formula  space group  functional  result
Zr6GaAl  P-6m2  r²SCAN  nearest-neighbour Zr–Zr distance 2.99 Å; distance between the nearest zirconium and aluminum atoms 3.06 Å; distance between the nearest zirconium and gallium atoms 3.06 Å
Zr8Ge2C3N3  P-3m1  r²SCAN  real part of the dielectric function at 633 nm -4.5; Im(ε) at 633 nm 22
La2ScCu3Ge4  P-4m2  r²SCAN  average La Bader charge 1.54 e; average Sc Bader charge 1.49 e; average Cu Bader charge -0.32 e; average Ge Bader charge -0.90 e
Y2Au2Zn3  C2/m  r²SCAN  Fermi-level density of states g(E_F) in the presence of SOC 0.43 per eV per atom
InNb4Te4Se4  R3m  r2SCAN+rVV10 shifted to the HSE06 gap  long-wavelength refractive index 3.63; electronic dielectric constant 13.2; index of refraction n for 589 nm light 3.21; birefringence in the long-wavelength limit 0.128; refractive-index anisotropy at 589 nm 0.352; optical absorption edge at 1 μm⁻¹ (direct transitions only) 1.07 eV
CsScInTe3  P21/m  r2SCAN+rVV10  distance between the nearest indium and tellurium atoms 2.83 Å; distance between the nearest scandium and tellurium atoms 2.90 Å; distance between the nearest cesium and tellurium atoms 3.76 Å
TbBe3P3  R-3  r2SCAN shifted to the HSE06 gap  index of refraction at 589 nm for light polarized perpendicular to the c-axis 4.06; refractive index n_c at 589 nm 4.80
Ta5Pt3  Cmmm  r²SCAN  interband ε_2 at 0.5 eV 97; interband ε_2 at 0.75 eV 88; interband ε_2 at 1 eV 65; interband ε_2 at 1.25 eV 45; interband ε_2 at 1.5 eV 35; interband ε_2 at 2 eV 23